Simulation summary

crystal  symmetry  case  functional  remark  result
elpasolite (AlF6K2Na)  -  -  PBEsol  doubtful  lowest Γ-point phonon frequency excluding acoustic modes (imaginary reported as negative) 46.81 cm-1
HfPtRuSi2  I-4m2, #119  -  PET-OMat-S (machine-learned potential)  -  VRH shear modulus G 83.73 GPa; E_VRH 220.1 GPa; second-order elastic constant C11 291.0 GPa; second-order elastic constant C12 174.6 GPa; second-order elastic constant C13 123.2 GPa; second-order elastic constant C33 352.8 GPa
AsCdClSi  P3m1, #156  external pressure of 4 GPa  LDA  -  DOS within ~0.2 eV of EF 0.322 states/eV per atom
GaSbSe2Te  R3m, #160  -  LDA  -  computed energy gap 0.00 eV